Simulation summary

Calculations on ZrIrSn in P-62c, No. 190 (crystal structure from r2SCAN) with GGA-PBEsol yield a G/A (ballistic) across (0001) of 0.339 ×10¹⁵ S/m², a G/A (ballistic) across (10-10) of 0.124 ×10¹⁵ S/m², a G/A (ballistic) across (11-20) of 0.126 ×10¹⁵ S/m² and a G/A (ballistic) across (10-11) of 0.232 ×10¹⁵ S/m².